1. ScNb2B4 (Immm), (010) surface, 8.4 Å film: vdW-DF3-opt2 computed energy band gap 0.00 eV
2. TaCo₄Al₅(101) (No. 123), t_film = 8.3 Å: GGA-PBEsol computed energy band gap 0.00 eV
3. CdGaSbSe (R3m): r2SCAN+SOC computed energy band gap 0.36 eV
4. Tl₂CdGeSe₄(001) (No. 121), t_film = 6.7 Å: sX-LDA computed energy band gap 0.25 eV [experiment: bulk Tl2CdGeSe4 (tetragonal, I-42m): band gap = 1.71 eV]
5. SrGaAlSe₄ (No. 125): HSE06 hybrid DFT computed energy band gap 2.76 eV
6. GaAl₅(112̄0) (No. 187), t_film = 8.5 Å: HSE06 hybrid DFT computed energy band gap 0.00 eV
7. SrPdP (P63/mmc): GGA-PBEsol computed energy band gap 0.00 eV
8. Hf₂ZrSnS₈ (No. 6), nanosheet, 2L: HSE03 computed energy band gap 1.46 eV
9. AgSbSe3 (C2/m): GGA-PBEsol computed energy band gap 0.00 eV
10. Ca2Ag (P-62m): GGA-PBEsol computed energy band gap 0.00 eV
11. V₇W₂Mo₂ (No. 12): optPBE-vdW computed energy band gap 0.00 eV
12. Ti₆Ru₅Ir (No. 71): GGA-PBEsol computed energy band gap 0.00 eV
13. MoRh4 (I4/m): rev-vdW-DF2 computed energy band gap 0.00 eV
14. La₄YGa₅(110) (No. 123), t_film = 5.2 Å: HSE06 hybrid DFT computed energy band gap 0.00 eV
15. Cd5OS4 (I-4m2), (100) surface, 8.1 Å film: HISS (remark: doubtful: the cells may differ in a second way, such as a distortion that only some of them made, so their differences needn't come from the stated change) computed energy band gap 2.63 eV
16. YRhZn4 (F-43m): HSE06 hybrid DFT computed energy band gap 0.51 eV